First-principles data

| Crystal | Symmetry | Case | Functional | Remark | Result |
|---|---|---|---|---|---|
| EuGe2-type BaSi₂ | - | -0.75% biaxial strain in the (11-20) plane | DFT-r2SCAN | - | phonon-limited resistivity at 300 K 30.8 μΩ cm |
| BaHLiSe | P4/nmm | - | DD-RSH-CAM | - | calculated smallest direct gap 3.595 eV |
| Ti₅W₃ | P4/mmm | - | DFT-PBEsol | doubtful | resistivity from phonons at 300 K (in the basal plane) 60.78 μΩ cm; resistivity from phonons at 300 K (along c) 160.2 μΩ cm; electron-phonon coupling constant λ 1.959; electrons' mean free path at 300 K 1.001 nm |
| AgAl₄ | R3̄m | +1% uniaxial strain along [11-20] | HSEsol | - | calculated band gap 0.00 eV |
| La₂PdPt | Amm2 | - | DFT-HSE06 | - | density of states within about 0.2 eV of the Fermi level 0.635 states/eV per atom; mean Fermi velocity 5.636 10⁵ m/s |
| zinc-blende CdS | F-43m | -0.75% uniaxial strain along [111] | Stillinger-Weber (force field) | - | energy relative to the unstrained cell 0.487 meV/atom; uniaxial stress, positive in tension -0.838 GPa |
| HfZrB4 | Pmmm | - | PET-OMAD-S (machine-learned potential) | - | formation energy -1.07 eV per atom |
| AuCoRh₂ | I4̄m2 | - | DFT-r2SCAN | doubtful: the result may have an error that comes from the set-up or the analysis | lowest optical phonon at the zone centre (negative if imaginary) -451.1 cm⁻¹ |
| AgInY₄ | P4/mmm | - | DFT-PBEsol | without LO-TO splitting | highest zone-center phonon 145 cm⁻¹ |
| GaAl2As2Sb | I-4m2 | at 6 GPa | DFT-HSE06 | - | calculated smallest direct gap 1.925 eV |
| AgAl₂Ti | P4mm | - | DFT-PBEsol | - | elastic Debye temperature 336.3 K |
| CCa₂Ge₂Os₂ | C2/m | - | PET-OMat-S (machine-learned potential) | without LO-TO splitting | highest zone-center phonon 928 cm⁻¹ |
| GeLiOsTa | F4̄3m | - | WC | - | elastic constant C44 129.8 GPa; Poisson's ratio (Hill average) 0.308; longitudinal speed of sound in a polycrystal 4.917 km/s; transverse speed of sound in a polycrystal 2.591 km/s; elastic Debye temperature 355.9 K |
| Cd7ZnS8 | P3m1 | on the lattice of Cd7ZnSe8 | DD-RSH-CAM | - | calculated smallest direct gap 2.328 eV |
| ordered Mg₀.₅Zn₀.₅Se | R3m | -2.4% biaxial strain in the (0001) plane | RS-DDH | - | calculated smallest direct gap 2.955 eV |
| MoNb₆Pt₃W₂ | Immm | - | PET-OMat-S (machine-learned potential) | - | formation energy -0.16 eV per atom |
| AsGaHf | P4/nmm | - | PET-OMat-S (machine-learned potential) | - | volume 19.1 Å³ per atom |
| GaInSe₆Zn₃ | R3m | - | rVV10 | - | volume 25.1 Å³ per atom |
| alpha-O₃W | P4/ncc | +3% uniaxial strain along [110], other dimensions held | DFT-r2SCAN | without LO-TO splitting | highest zone-center phonon 1077 cm⁻¹ |
| BeCd₃STe₃ | Cm | - | DFT-PBEsol | - | hole mass (harmonic mean over directions) 0.221 m_e; shear modulus (Hill average) 19.36 GPa; Young's modulus (Hill average) 51.40 GPa; Poisson's ratio (Hill average) 0.328; longitudinal speed of sound in a polycrystal 3.663 km/s |
| Mo₄Ta | I4/m | +2.4% biaxial strain in the (001) plane | DFT-HSE06 | - | calculated band gap 0.00 eV |
| Al₄MgSr | P6/mmm | - | PET-MAD-S 1.6 (machine-learned potential) | - | shear modulus (Hill average) 27.86 GPa; Young's modulus (Hill average) 69.49 GPa; elastic constant C11 93.83 GPa; elastic constant C12 40.91 GPa; elastic constant C13 18.79 GPa; elastic constant C33 75.44 GPa |
| VPbO2 | R-3m | +2% uniaxial strain along [11-20], other dimensions held | DFT-PBEsol | without LO-TO splitting | highest zone-center phonon 469 cm⁻¹ |
| Au₅F₈La | I4̄m2 | - | r2SCANh+SOC | - | volume 18.5 Å³ per atom |